Calculated properties

formula	space group	system	method	theoretical band gap [eV]	lab value
SrCa₂As₂	P3̄m1	-	PBE0	2.8	-
NaLiHgTe2	I-4m2	-	LC-ωPBE	5.3	-
Nb₄Cu₃	P6/mmm	-	WC	0.0	-
AlBi₃Mo₄N₁₂	C2	-	B3PW91	1.9	-
HfPtO4	Cmmm	-	HSE06	2.2	-
MgNi2Si2	Cmcm	-	r2SCAN	0.0	-
TiSnN₂H₂	P4mm	-	HSE06	0.0	-
antiperovskite Ca3SnO	Pm-3m	-1.5% biaxial strain in the (110) plane	OFR2	0.0	-
C₁₄H₁₂Br₄	P1̄	1.5 GPa	HSE06+D3	3.1	-
MnFeZrGe₂	I4̄m2	under biaxial strain of +3% in the (110) plane, other dimensions fixed	PBEsol	0.0	-
NbMoInC	P3̄m1	-	HSEsol	0.0	-
Ba₂Sr₂Se₃Te	Pmmm	ε_biax = -1% in the (001) plane	sX-LDA	2.1	-
Zn₂SiAs₃	Cm	-	r2SCAN	0.0	-
RbK₂Cu₃P₂	R3̄m	under uniaxial strain of +2.25% in the [112̄0] direction, other dimensions fixed	HSE06	2.1	-
GaAl4As2Sb3	I-4m2	-1% biaxial strain in the (001) plane	DD-PBE0	1.3	-
keatite (silica)	P4₃2₁2	under uniaxial strain of -4.5% in the [110] direction, other dimensions fixed	HSE06	7.6	unstrained SiO2 (quartz, P3121): band gap = 9.0 eV (approximate)
RuNiCo₄	C2/m	-	HSE06	0.0	-
InAlTe₂	I4/mcm	starting from the I4/mcm structure	vdW-DF-cx	0.0	-
Rb₄AgI₅	Immm	-	HSE06	3.5	-
Ag₂InF₅	Cmcm	ε_biax = -1% in the (010) plane	evGW0@r2SCAN	4.1	-
RhAgP₂O₈	C2/m	-	PBEsol+SOC	0.0	-
BaLuP₂O₈	P3̄m1	-	optB86b-vdW	0.0	-
Pb4SSe3	R-3m	on the lattice of Ba4SSe3	revPBE0	2.0	-
rutile-type zirconia	-	-	B3LYP	5.5	ZrO2 (phase not stated): band gap = 5.8 eV (indirect)
ScPd2Ni	P4/mmm	spins ferromagnetic	PBEsol	0.0	-
Hf3ZrO8	Amm2	-	PBEsol	4.4	-
SrMnSb	P4/nmm	4.5 GPa	HSE06	0.0	-
LaHfSbO₆	P312	under biaxial strain of +1% in the (112̄0) plane, other dimensions fixed	HSE06	5.1	-
phosphorus trioxide	Cmc2₁	-	DD-PBE0	6.7	-
Sc3AsS3	P21/m	-	PBEsol	0.0	-
Mo₄Ru₆CoNi	Cm	-	HISS	0.0	-
K₂HfCu₂S₄	C2/m	-	HSE06	1.1	-